First-principles data

## Pt10WCr [No. 139]
MACE-MPA-0 (machine-learned potential) results
Voigt–Reuss–Hill shear modulus: 69.46 GPa
Hill-averaged Young's modulus: 191.0 GPa
frequency of the highest optical mode at Γ in the computed cell: 228.9 cm⁻¹
ΔH_mix relative to CrPt5 (P4/mmm) and WPt5 (P4/mmm): 2.638 meV per atom
Poisson's ratio ν_H in the Hill approximation: 0.375
longitudinal sound speed in the polycrystalline material: 4.203 km s⁻¹

## Zr6Ti4MgAg [I4/mmm]
PET-MAD-S 1.6 (machine-learned potential) results
remark: doubtful: it relaxed to a cell whose proportions differ from the given one's by over 8%
Voigt–Reuss–Hill shear modulus: 21.99 GPa
Hill-averaged Young's modulus: 60.28 GPa
C11: 86.11 GPa
C12: 74.51 GPa
C13: 71.18 GPa
C33: 91.34 GPa

## HfY2MgO6 [No. 148]
PET-OMAD-S+D3(BJ) (machine-learned potential) results
Voigt–Reuss–Hill shear modulus: 61.61 GPa
Hill-averaged Young's modulus: 155.4 GPa
C11: 320.5 GPa
C12: 134.6 GPa
C13: 39.93 GPa
C33: 102.6 GPa

## ScLuN2 [No. 65]
PET-OMAD-S (machine-learned potential) results
Voigt–Reuss–Hill shear modulus: 155.7 GPa
Hill-averaged Young's modulus: 372.5 GPa
Poisson's ratio ν_H in the Hill approximation: 0.197
longitudinal sound speed in the polycrystalline material: 6.909 km s⁻¹
aggregate shear-wave velocity V_S: 4.246 km s⁻¹
elastic-constant Debye temperature T_D: 610.7 K